DFT results

1. hydroxylated monoclinic HfO2(001), with 7.6 bridging OH per nm², C atom (bonded to H and 2 C; one of 5 alike) of intact adsorbed aniline, coverage 0.95 per nm²: r²SCAN ΔSCF on r²SCAN+rVV10 geometries (remark: its lab check passed, but had no case like this) C 1s BE (vs. E_vac of the adsorbate-free surface, one-point calibration to experiment) 289.86 eV
2. clean m-ZrO2(-111), C atom (bonded to 3 H and C; one of 3 alike) of intact adsorbed dicobalt hexacarbonyl tert-butylacetylene, adsorbed at a surface density of 0.75 × 10¹⁴ per cm²: r²SCAN ΔSCF on r²SCAN+rVV10 geometries (remark: its lab check passed, but had no case like this; at best metastable, as a reacted form is lower) C 1s BE (vs. E_vac of the adsorbate-free surface, one-point calibration to experiment) 289.35 eV
3. hydroxylated α-Al2O3(0001) termination with 15.3 μ-OH/nm², C atom (in a molecule with no bond to the surface; bonded to 3 C and Ru; one of 2 alike) of intact adsorbed tricarbonyl(2,3-dimethylbutadiene)ruthenium, adsorbed at a surface density of 0.73 × 10¹⁴ per cm²: r²SCAN ΔSCF on r²SCAN+rVV10 geometries (remark: its lab check passed, but had no case like this) C 1s BE (vs. E_vac of the adsorbate-free surface, one-point calibration to experiment) 289.68 eV
4. adsorbate-free Mo (110) facet, C atom (in C8H21N2Si; bonded to 3 H and C; one of 6 alike) of reacted SiH2(NHtBu)2 (split into C8H21N2Si (on Mo) and H (on Mo)), adsorbed at a surface density of 0.65 × 10¹⁴ per cm²: RPBE ΔSCF on r²SCAN+rVV10 geometries (remark: its lab check passed, but had no case like this; other products may be lower) BE(C 1s) relative to the Fermi edge with single-line experimental calibration 284.66 eV
5. pristine bixbyite-type In2O3(111), C atom (bonded to 3 H and O) of intact adsorbed MeOH, adsorbed at a surface density of 0.56 × 10¹⁴ per cm²: HSE06 ΔSCF on r²SCAN+rVV10 geometries C 1s BE (vs. E_vac of the adsorbate-free surface, one-point calibration to experiment) 292.03 eV
6. SiO2(101) (α-cristobalite, single SiOH: 4.9 nm⁻²), C atom (bonded to 3 H and C; one of 6 alike) of intact adsorbed Al(NEt2)3, adsorbed at a surface density of 0.61 × 10¹⁴ per cm²: r²SCAN ΔSCF on r²SCAN+rVV10 geometries (remark: its lab check passed, but had no case like this; at best metastable, as a reacted form is lower) C 1s BE (vs. E_vac of the adsorbate-free surface, one-point calibration to experiment) 289.93 eV
7. hydroxylated anatase TiO2 (001) facet with 4.7 singly coordinated OH groups per nm², C atom (in C6H16N2Ti; bonded to 3 H and N; 2.2 Å above the adsorbate-free surface's top heavy atom) of the adsorbed product of the step O-H* + O-Ti(NEtMe)3* → (O)2Ti(NEtMe)2* + HNEtMe (earlier: Ti(NEtMe)4 binds at O-H and loses NEtMe as HNEtMe), adsorbed at a surface density of 0.78 × 10¹⁴ per cm²: r²SCAN ΔSCF on r²SCAN+rVV10 geometries (remark: its lab check passed, but had no case like this; the real surface's full reconstruction is left out; the product may have lower forms) C 1s BE (vs. E_vac of the adsorbate-free surface, one-point calibration to experiment) 290.53 eV
8. bare (10-10) face of GaN, C atom (in C3H7O; bonded to 3 H and C; C-C 1.53 Å) of reacted iPrOH (split into C3H7O (on Ga) and H (on N)), adsorbed at a surface density of 1.01 × 10¹⁴ per cm²: HSE06 ΔSCF on r²SCAN+rVV10 geometries (remark: its lab check passed, but had no case like this; other products may be lower) C 1s BE (vs. E_vac of the adsorbate-free surface, one-point calibration to experiment) 289.32 eV
9. adsorbate-free Cu (111) facet, C atom (in C2H6N; bonded to 3 H and N; one of 2 alike) of reacted Sn(NMe2)4 (split into C6H18N3Sn (on Cu) and C2H6N (on Cu)), adsorbed at a surface density of 0.67 × 10¹⁴ per cm²: RPBE ΔSCF on r²SCAN+rVV10 geometries (remark: its lab check passed, but had no case like this; other products may be lower) BE(C 1s) relative to the Fermi edge with single-line experimental calibration 284.96 eV
10. hydroxylated wurtzite ZnO(0001) with a bridging OH density of 5.6 × 10¹⁴ cm⁻², C atom (in C2H5; bonded to 3 H and C) of reacted ZnEt2 (split into C2H5Zn (on O) and C2H5 (on Zn)), adsorbed at a surface density of 0.92 × 10¹⁴ per cm²: HSE06 ΔSCF on r²SCAN+rVV10 geometries (remark: its lab check passed, but had no case like this; the slab has an unscreened polarization field; the slab's own field lowers the top's lines by roughly 0.2 eV against the substrate's; other products may be lower) C 1s BE (vs. E_vac of the adsorbate-free surface, one-point calibration to experiment) 287.67 eV
11. bare (10-10) face of AlN, C atom (in C9H24HfN3; bonded to 3 H and N; C-N 1.45 Å; one of 2 alike) of reacted Hf(NEtMe)4 (split into C9H24HfN3 (on Al and N) and C3H8N (on Al)), adsorbed at a surface density of 0.59 × 10¹⁴ per cm²: r²SCAN ΔSCF on r²SCAN+rVV10 geometries (remark: its lab check passed, but had no case like this; other products may be lower) C 1s BE (vs. E_vac of the adsorbate-free surface, one-point calibration to experiment) 290.95 eV
12. 0.5 ML O(3-fold hollow)/W(110)-(2×1), C atom (in C2H5; bonded to 2 H and C, and to 2 W of the surface) of the adsorbed product of the step ZnEt2 → ZnEt* + Et*, adsorbed at a surface density of 0.88 × 10¹⁴ per cm²: PBEsol ΔSCF on r²SCAN+rVV10 geometries (remark: its lab check passed, but had no case like this; the product may have lower forms) BE(C 1s) relative to the Fermi edge with single-line experimental calibration 283.86 eV
13. bare Ge(100), with buckled dimers (p(2×2)), C atom (in C6H18N3Zr; bonded to 3 H and N; C-N 1.45 Å; one of 5 alike) of the adsorbed product of the step Zr(NMe2)4 → Zr(NMe2)3* + NMe2*, coverage 0.78 per nm²: PBEsol ΔSCF on r²SCAN+rVV10 geometries (remark: its lab check passed, but had no case like this; the product may have lower forms) C 1s BE (vs. E_vac of the adsorbate-free surface, one-point calibration to experiment) 291.07 eV
14. adsorbate-free Al (111) facet, C atom (in C6H7; bonded to H and 2 C, and to Al of the surface; one of 4 alike) of reacted Pt(MeCp)Me3 (split into C3H9Pt (on Al) and C6H7 (on Al)), adsorbed at a surface density of 0.91 × 10¹⁴ per cm²: RPBE ΔSCF on r²SCAN+rVV10 geometries (remark: its lab check passed, but had no case like this; other products may be lower) BE(C 1s) relative to the Fermi edge with single-line experimental calibration 284.86 eV
15. β-phase Ga2O3 (010) facet with a hydroxyl layer of 5.8 terminally bound and 5.8 bridge-bonded OH per nm², C atom (in C2H3O2; bonded to 2 O and C) of the adsorbed product of the step OH* + AcOH → OAc* + H2O, adsorbed at a surface density of 0.73 × 10¹⁴ per cm²: PBEsol ΔSCF on r²SCAN+rVV10 geometries (remark: its lab check passed, but had no case like this; the product may have lower forms; less sure, as electrons probably drifted into a level that the hole pulls down) C 1s BE (vs. E_vac of the adsorbate-free surface, one-point calibration to experiment) 293.63 eV
16. bare Co(0001), C atom (in C2H6In; bonded to 3 H and In; one of 2 alike) of the adsorbed product of the step InMe3 → InMe2* + Me*, coverage 1.19 per nm²: PBEsol ΔSCF on r²SCAN+rVV10 geometries (remark: its lab check passed, but had no case like this; the product may have lower forms) BE(C 1s) relative to the Fermi edge with single-line experimental calibration 283.04 eV
17. bare TiN(100), C atom (bonded to 2 F, and to N and Ti of the surface) of intact adsorbed CF2, coverage 0.86 per nm²: RPBE ΔSCF on r²SCAN+rVV10 geometries (remark: its lab check passed, but had no case like this) BE(C 1s) relative to the Fermi edge with single-line experimental calibration 287.88 eV
18. Si0.5Ge0.5(100)-p(2×2) (clean, asymmetric-dimer model), C atom (bonded to 3 C) of intact adsorbed Ru(EtCp)2, adsorbed at a surface density of 0.82 × 10¹⁴ per cm²: HSE06 ΔSCF on r²SCAN+rVV10 geometries (remark: its lab check passed, but had no case like this; one random arrangement of the alloy; partly dissociated, with a bond stretched by over 18%; less sure, as electrons probably drifted into a level that the hole pulls down) C 1s BE (vs. E_vac of the adsorbate-free surface, one-point calibration to experiment) 289.24 eV
19. adsorbate-free Pd (111) facet, C atom (bonded to 2 H, O and C) of intact adsorbed EtOH, adsorbed at a surface density of 0.95 × 10¹⁴ per cm²: r²SCAN ΔSCF on r²SCAN+rVV10 geometries BE(C 1s) relative to the Fermi edge with single-line experimental calibration 285.92 eV
20. clean NiSi(010) surface (indexed in Pnma with b as the shortest axis), C atom (bonded to 3 H and C; one of 2 alike) of intact adsorbed AlMe2(OiPr), adsorbed at a surface density of 0.44 × 10¹⁴ per cm²: PBEsol ΔSCF on r²SCAN+rVV10 geometries (remark: its lab check passed, but had no case like this; the thin slab distorts; the surface is metastable, as it has a lower form; at best metastable, as a reacted form is lower) BE(C 1s) relative to the Fermi edge with single-line experimental calibration 285.01 eV
21. TaN(100) (cubic, clean, distorted), C atom (bonded to 3 H and C; one of 4 alike) of intact adsorbed SiH2(NEt2)2, adsorbed at a surface density of 0.65 × 10¹⁴ per cm²: PBEsol ΔSCF on r²SCAN+rVV10 geometries (remark: its lab check passed, but had no case like this; the thin slab distorts; the surface is metastable, as it has a lower form; the slab is probably too thin, so it may be 0.4 eV off; the hole is probably overscreened in this small cell) BE(C 1s) relative to the Fermi edge with single-line experimental calibration 286.26 eV
22. bare diamond(100), with symmetric dimers (2×1), surface C atom (bonded to 3 C, and to Si of the adsorbate; 0.1 Å above the adsorbate-free surface's top heavy atom) beside reacted SiH4 (split into SiH3 (on C) and H (on C)), coverage 0.99 per nm²: PBEsol ΔSCF on r²SCAN+rVV10 geometries (remark: its lab check passed, but had no case like this; other products may be lower) C 1s BE (vs. E_vac of the adsorbate-free surface, one-point calibration to experiment) 290.29 eV, ΔBE(C 1s) vs. the substrate peak -0.78 eV
23. bare Ir(111), C atom (in C7H9; bonded to H and 2 C, and to Ir of the surface; C-C 1.49 to 1.50 Å, C-surface Ir 2.12 Å) of the adsorbed product of the step Ru(EtCp)2 → Ru(EtCp)* + EtCp*, coverage 0.98 per nm²: PBEsol ΔSCF on r²SCAN+rVV10 geometries (remark: its lab check passed, but had no case like this; the product may have lower forms) BE(C 1s) relative to the Fermi edge with single-line experimental calibration 284.03 eV
24. bare C54-TiSi2(001), C atom (bonded to 3 H and C; one of 4 alike) of intact adsorbed Si(OEt)4, coverage 0.64 per nm²: PBEsol ΔSCF on r²SCAN+rVV10 geometries (remark: its lab check passed, but had no case like this; the thin slab distorts; the surface is metastable, as it has a lower form) BE(C 1s) relative to the Fermi edge with single-line experimental calibration 285.14 eV